According to PBEsol, hexagonal PdTiN$_{2}$ (P6$_{3}$/mmc, #194) (on the lattice of CuTiN2) has a mean density of states in a window of roughly ±0.2 eV centred on E$_{F}$ of 0.512 states/eV per atom.
At the PBEsol level, hexagonal PdNi$_{2}$ (P6$_{3}$/mmc, #194) shows a mean density of states in a window of roughly ±0.2 eV centred on E$_{F}$ of 2.001 states/eV per atom, a spin polarization near E$_{F}$ of -71.82 % and a maximum site-projected spin moment of 0.686 μB.
At the PBEsol level, trigonal HfTiVN$_{3}$ (P3m1, #156) (+1.6% biaxial strain in the (10-10) plane, other dimensions held) shows a mean density of states in a window of roughly ±0.2 eV centred on E$_{F}$ of 0.499 states/eV per atom, an E(ε) − E(0) of 10.35 meV/atom and a half-trace of the in-plane stress tensor (compression negative) of 10.50 GPa.
At the PBE level, monoclinic FeZnPBr (Pm, #6) (+1.6% biaxial strain in the (100) plane, other dimensions held) shows a mean density of states in a window of roughly ±0.2 eV centred on E$_{F}$ of 0.646 states/eV per atom, a maximum site-projected spin moment of 2.759 μB, an E(ε) − E(0) of 3.119 meV/atom and a half-trace of the in-plane stress tensor (compression negative) of 1.768 GPa.
At the r²SCAN+rVV10 level, hexagonal HfMoN$_{2}$ (P$\bar{6}$m2, #187) shows a mean density of states in a window of roughly ±0.2 eV centred on E$_{F}$ of 0.245 states/eV per atom and a Fermi-surface average of v$_{F}$ of 2.319 10⁵ m/s.
At the PBEsol level, rhombohedral MgSnAs$_{2}$ (R3m, #160) (remark: doubtful: the k-mesh, or the interpolation on it, may be too coarse) shows a mean density of states in a window of roughly ±0.2 eV centred on E$_{F}$ of 0.075 states/eV per atom.
At the r2SCAN level, FeB-type titanium monosilicide (Pnma, #62) (+2.4% uniaxial strain along [001]) shows a mean density of states in a window of roughly ±0.2 eV centred on E$_{F}$ of 0.292 states/eV per atom.
According to rVV10, orthorhombic ScVSiGe (Pmc2$_{1}$, #26) (-1.6% biaxial strain in the (100) plane) has a mean density of states in a window of roughly ±0.2 eV centred on E$_{F}$ of 0.375 states/eV per atom.
At the rVV10 level, orthorhombic CrVP$_{2}$ (Imm2, #44) shows a mean density of states in a window of roughly ±0.2 eV centred on E$_{F}$ of 0.636 states/eV per atom and a Fermi-surface average of v$_{F}$ of 2.733 10⁵ m/s.
At the PBE level, tetragonal HfCoNiSi$_{2}$ (I$\bar{4}$m2, #119) shows a mean density of states in a window of roughly ±0.2 eV centred on E$_{F}$ of 0.548 states/eV per atom, a spin polarization near E$_{F}$ of 7.86 % and a maximum site-projected spin moment of 0.525 μB.
According to r2SCAN, 1T-titanium diselenide (P$\bar{3}$m1, #164) (at 2 GPa) has a mean density of states in a window of roughly ±0.2 eV centred on E$_{F}$ of 0.253 states/eV per atom and a Fermi-surface average of v$_{F}$ of 4.303 10⁵ m/s.
According to r2SCAN, hexagonal TiNbCN (P$\bar{6}$m2, #187) has a mean density of states in a window of roughly ±0.2 eV centred on E$_{F}$ of 0.446 states/eV per atom and a Fermi-surface average of v$_{F}$ of 5.300 10⁵ m/s.
According to PBE, orthorhombic BaPb (Cmcm, #63) (+1.6% biaxial strain in the (001) plane) has a mean density of states in a window of roughly ±0.2 eV centred on E$_{F}$ of 0.435 states/eV per atom.
According to RPBE, hexagonal MgBi (P$\bar{6}$m2, #187) has a mean density of states in a window of roughly ±0.2 eV centred on E$_{F}$ of 0.520 states/eV per atom and a Fermi-surface average of v$_{F}$ of 10.20 10⁵ m/s.
According to WC, TiCoAgAl (P4mm) has a mean density of states in a window of roughly ±0.2 eV centred on E$_{F}$ of 0.882 states/eV per atom.
At the GFN1-xTB (tight binding) level, trigonal SnSi$_{3}$C$_{2}$Ge$_{2}$ (P3m1, #156) shows a mean density of states in a window of roughly ±0.2 eV centred on E$_{F}$ of 0.129 states/eV per atom, an isotropic shear modulus μ (Hill approximation) of 38.67 GPa, an aggregate Young's modulus Y (VRH) of 102.6 GPa, an elastic constant C$_{11}$ of 145.3 GPa, an elastic constant C$_{12}$ of 75.80 GPa and an elastic constant C$_{13}$ of 62.52 GPa.
According to SCAN, AlTiSm₂O₆ (P4/mmm) (pressure: 4.5 GPa) has a mean density of states in a window of roughly ±0.2 eV centred on E$_{F}$ of 0.855 states/eV per atom, a spin polarization near E$_{F}$ of 97.98 % and a maximum site-projected spin moment of 5.295 μB.
According to r2SCAN, orthorhombic WMoN$_{2}$ (Pmm2, #25) (+2% uniaxial strain along [100], other dimensions held) (remark: doubtful: the average over energy may be far from the value at the Fermi level itself, and can even change the other way) has a mean density of states in a window of roughly ±0.2 eV centred on E$_{F}$ of 0.529 states/eV per atom.
At the r2SCAN level, rhombohedral Zr$_{4}$WSi$_{5}$ (R$\bar{3}$m, #166) (remark: doubtful) shows a mean density of states in a window of roughly ±0.2 eV centred on E$_{F}$ of 0.271 states/eV per atom.
At the PBE level, orthorhombic TiMo (Cmmm, #65) (-2.4% uniaxial strain along [010], other dimensions held) shows a mean density of states in a window of roughly ±0.2 eV centred on E$_{F}$ of 1.245 states/eV per atom, a Fermi-surface average of v$_{F}$ of 4.372 10⁵ m/s, an E(ε) − E(0) of 8.365 meV/atom and an applied uniaxial stress (σ > 0 for tension) of -6.230 GPa.
At the r2SCAN level, Sn2CGe (Pmn21) (at 3 GPa) shows a mean density of states in a window of roughly ±0.2 eV centred on E$_{F}$ of 0.068 states/eV per atom.
According to WC, hexagonal Ta$_{2}$NbN$_{3}$ (P$\bar{6}$2m, #189) (+4.5% shear strain between [1-100] and [11-20]) has a mean density of states in a window of roughly ±0.2 eV centred on E$_{F}$ of 0.131 states/eV per atom.
According to LDA, orthorhombic AuCuNiSn (Pmn2$_{1}$, #31) (+0.5% uniaxial strain along [001]) has a mean density of states in a window of roughly ±0.2 eV centred on E$_{F}$ of 0.464 states/eV per atom.
According to r²SCAN+rVV10, orthorhombic CuFeSeTe (Pmm2, #25) (on the lattice of MnFeSeTe) has a mean density of states in a window of roughly ±0.2 eV centred on E$_{F}$ of 0.620 states/eV per atom, a Fermi-surface average of v$_{F}$ of 3.147 10⁵ m/s, a spin polarization near E$_{F}$ of -42.74 % and a maximum site-projected spin moment of 3.093 μB.